According to transition-state theory on optB88-vdW//r²SCAN+rVV10, Mo(CO)6 adsorbed on a full inhibitor layer of butanoic acid (bound by nPrCOOH → C4H7O* + O* + ½ H2; 3.9 per nm²) on bare Mo(110) (1.54 nm² cell) (remark: not checked against measurements; with estimated vibrations) has a Arrhenius activation energy of molecular desorption (250 °C) of 0.51 eV, a log10 of the rate constant of molecular desorption in s⁻¹ (150 °C) of 10.3, a log10 of the rate constant of molecular desorption in s⁻¹ (250 °C) of 11.5 and a log10 of the rate constant of molecular desorption in s⁻¹ (350 °C) of 12.3.
According to DFT (PBEsol), V_Al at the fcc Al(110) surface (ideal bulk-truncated surface) (remark: the same calculation in r2SCAN missed its lab check on pure metals' adatoms; this ideal face wouldn't be stable in equilibrium) has a migration barrier (along [-110]) of 0.53 eV and a migration barrier (across [-110]) of 0.53 eV.
According to r²SCAN ΔSCF on r²SCAN+rVV10 geometries, a surface Co atom (bonded to 9 Co, and to C of the adsorbate; level with the adsorbate-free surface's top heavy atom; one of 6 alike) beside reacted Mo(CO)6 (split into C5MoO5 (on Co) and CO (on Co)) on bare Co(0001) (coverage 1.19 per nm²) (remark: its lab check passed, but had no case like this; other products may be lower; about the mean of a spin-split line) has a core-level Co 2p3/2 binding-energy shift (relative to the substrate's own line) of -0.09 eV, an initial-state part of the Co 2p3/2 shift (relative to the substrate's own line) of -0.09 eV and a final-state (screening) part of the Co 2p3/2 shift (relative to the substrate's own line) of 0.00 eV.
At the DFT (r2SCAN) level, rock salt Ga0.75Sc0.25N with compensating vacancies on 4.17% of the cation sites and compensating vacancies on 4.17% of the N sites (stress-free, one quasi-random Ga34Sc12N46 cell) shows a lattice constant a of 4.340 Å.